At the r2SCAN+SOC level, a neutral Cu-on-Al antisite in Heusler HfCu2Al (space group Fm-3m) (32-atom cell) shows an electronic DOS in a window of about ±0.4 eV centered on the Fermi energy of 0.256 states/eV per atom. At the HSE12s level, Ge substituting for O (site 3 of 9) in Ba2Ru7O18 (space group P-1) (1 in 18) (remark: doubtful: the average over energy may be far from the value at the Fermi level itself, and can even change the other way) shows an electronic DOS in a window of about ±0.4 eV centered on the Fermi energy of 0.218 states/eV per atom. According to r2SCAN+rVV10, Mg_i⁰ in intermetallic CaMg6Y2 (space group P-31m, no. 162) (54-atom cell) has an electronic DOS in a window of about ±0.4 eV centered on the Fermi energy of 0.780 states/eV per atom. At the PBEsol level, La substituting for Sr in SrMg11Pt (space group C2/m) (1 in 4) shows an electronic DOS in a window of about ±0.4 eV centered on the Fermi energy of 0.501 states/eV per atom. At the r²SCAN level, a neutral Ag-on-Cu antisite (site 3 of 3) in Ag2Cu3NiSn2 (space group Pm) (32-atom cell) shows an electronic DOS in a window of about ±0.4 eV centered on the Fermi energy of 0.350 states/eV per atom. According to HSE06, intermetallic PtPd9Ag2 (space group P4/mmm, no. 123) has an electronic DOS in a window of about ±0.4 eV centered on the Fermi energy of 0.937 states/eV per atom. At the r²SCAN level, B_C (site 4 of 6) in tantalum niobium vanadium carbide (Ta4NbV3C8) (space group Pmm2, no. 25) (1 in 16) shows an electronic DOS in a window of about ±0.4 eV centered on the Fermi energy of 0.402 states/eV per atom. At the rVV10 level, ordered Hf0.5Ti0.5Se2 (space group P2/m, no. 10) shows an electronic DOS in a window of about ±0.4 eV centered on the Fermi energy of 0.312 states/eV per atom. According to PBEsol, lanthanum rhodium cobalt arsenide (LaRhCoAs2) (space group P4/nmm, no. 129) has an electronic DOS in a window of about ±0.4 eV centered on the Fermi energy of 0.546 states/eV per atom, a Voigt–Reuss–Hill shear modulus of 76.98 GPa, a Hill-averaged Young's modulus of 197.3 GPa, an elastic stiffness constant C11 of 239.5 GPa, an elastic stiffness constant C12 of 90.97 GPa and an elastic stiffness constant C13 of 113.7 GPa. According to PBEsol, C_i⁰ in tungsten gallium aluminum germanide (W3GaAl3Ge2) (space group C2, no. 5) (27-atom cell) has an electronic DOS in a window of about ±0.4 eV centered on the Fermi energy of 0.385 states/eV per atom. At the rVV10 level, Hf2SeTe5Zr (space group P3m1, no. 156) shows an electronic DOS in a window of about ±0.4 eV centered on the Fermi energy of 0.292 states/eV per atom. According to r2SCAN+rVV10, Fe_Ni in manganese nickel nitride (MnNiN2) (space group I-42d, no. 122) (1 in 8) has an electronic DOS in a window of about ±0.4 eV centered on the Fermi energy of 0.659 states/eV per atom. At the PBEsol level, Co_Pt in platinum boride (Pt2B) (space group P63/mmc, no. 194) (1 in 16) shows an electronic DOS in a window of about ±0.4 eV centered on the Fermi energy of 0.538 states/eV per atom, a spin polarization ratio near the Fermi energy of -9.54 % and a largest local spin magnetic moment μ_spin of 1.068 μ_B. According to HSEsol, O_i⁰ in Pt2S3Se3Ta (space group P3m1, no. 156) (36-atom cell) has an electronic DOS in a window of about ±0.4 eV centered on the Fermi energy of 0.100 states/eV per atom. At the PBEsol level, intermetallic TaNb3Ir5 (space group Imm2, no. 44) shows an electronic DOS in a window of about ±0.4 eV centered on the Fermi energy of 0.695 states/eV per atom and a ΔH_mix relative to Ta4Ir5 (I4/mmm) and Nb4Ir5 (I4/mmm) of -0.476 meV per atom. According to PBEsol, Vac_Nb⁰ (next to 4 Mn and 10 Nb) in intermetallic Nb5Mn (space group P4/mmm, no. 123) (24-atom cell) has an electronic DOS in a window of about ±0.4 eV centered on the Fermi energy of 1.115 states/eV per atom. At the rMS-RPBEl level, AgGeSi2Sr2 (space group Fmmm, no. 69) shows an electronic DOS in a window of about ±0.4 eV centered on the Fermi energy of 0.206 states/eV per atom. At the r²SCAN level, ordered Hf0.5Ti0.5Ge0.25Si1.75 (space group C2, no. 5) shows an electronic DOS in a window of about ±0.4 eV centered on the Fermi energy of 0.326 states/eV per atom. At the r2SCAN+SOC level, a neutral Al-on-Rh antisite in BaRhAl6 (space group P4/mmm) (32-atom cell) shows an electronic DOS in a window of about ±0.4 eV centered on the Fermi energy of 0.305 states/eV per atom. At the PBEsol level, Ti_Zr (next to 4 Au, 4 In and 4 Zr) in intermetallic Zr3Au2In (space group P4/mmm, no. 123) (1 in 12) shows an electronic DOS in a window of about ±0.4 eV centered on the Fermi energy of 0.912 states/eV per atom. At the PBEsol level, Co substituting for Ir (site 2 of 2) in Ti5Ir3 (space group P4/mmm) (1 in 12) shows an electronic DOS in a window of about ±0.4 eV centered on the Fermi energy of 0.728 states/eV per atom, a spin polarization ratio near the Fermi energy of 3.18 %, a net magnetic moment of the simulation cell (spin only) of 1.294 μ_B and a largest local spin magnetic moment μ_spin of 1.085 μ_B. At the HSE06 level, In_Sn in intermetallic Sc3Ir2NiSn3 (space group P-62m, no. 189) (11.1% In) shows an electronic DOS in a window of about ±0.4 eV centered on the Fermi energy of 0.267 states/eV per atom. According to HSE06, a neutral Zn vacancy in YZnGa2 (space group P4/mmm) (32-atom cell) has an electronic DOS in a window of about ±0.4 eV centered on the Fermi energy of 0.313 states/eV per atom. At the optPBE-vdW level, a neutral O interstitial in YScAuAg (space group F-43m) (32-atom cell) shows an electronic DOS in a window of about ±0.4 eV centered on the Fermi energy of 0.776 states/eV per atom. At the r2SCAN+SOC level, Vac_Te⁰ in NiS2Te (space group R-3m, no. 166) (28-atom cell) shows an electronic DOS in a window of about ±0.4 eV centered on the Fermi energy of 0.588 states/eV per atom. According to BLYP, Vac_Mg⁰ (site 1 of 2) in magnesium titanium hydride (Mg7TiH16) (space group Fm-3m, no. 225) (24-atom cell) has an electronic DOS in a window of about ±0.4 eV centered on the Fermi energy of 0.194 states/eV per atom, a net magnetic moment of the simulation cell (spin only) of 0.654 μ_B and a largest local spin magnetic moment μ_spin of 0.465 μ_B. At the r²SCAN level, EuNbO4 (space group C2/c) shows an electronic DOS in a window of about ±0.4 eV centered on the Fermi energy of 0.168 states/eV per atom, a spin polarization ratio near the Fermi energy of 99.17 % and a largest local spin magnetic moment μ_spin of 5.850 μ_B. At the LDA level, a neutral C vacancy (site 1 of 6) in GeSi3C3Sn (space group P1) (32-atom cell) shows an electronic DOS in a window of about ±0.4 eV centered on the Fermi energy of 0.158 states/eV per atom. According to HSE06, ErNiC2 (space group Amm2) has an electronic DOS in a window of about ±0.4 eV centered on the Fermi energy of 0.179 states/eV per atom, a spin polarization ratio near the Fermi energy of 3.30 % and a largest local spin magnetic moment μ_spin of 3.004 μ_B. At the LDA level, iron cobalt boride (FeCo3B4) (space group Cm, no. 8) shows an electronic DOS in a window of about ±0.4 eV centered on the Fermi energy of 0.640 states/eV per atom, a spin polarization ratio near the Fermi energy of -7.36 % and a largest local spin magnetic moment μ_spin of 0.295 μ_B. According to LDA, a neutral O vacancy (next to 2 Hf) in Ba3Hf2VO9 (space group P-3m1) (30-atom cell) (remark: doubtful) has an electronic DOS in a window of about ±0.4 eV centered on the Fermi energy of 0.282 states/eV per atom. According to PBEsol, Vac_Te⁰ (8-fold site) in yttrium gold telluride (Y7Au2Te2) (space group Imm2, no. 44) (33-atom cell) has an electronic DOS in a window of about ±0.4 eV centered on the Fermi energy of 1.024 states/eV per atom.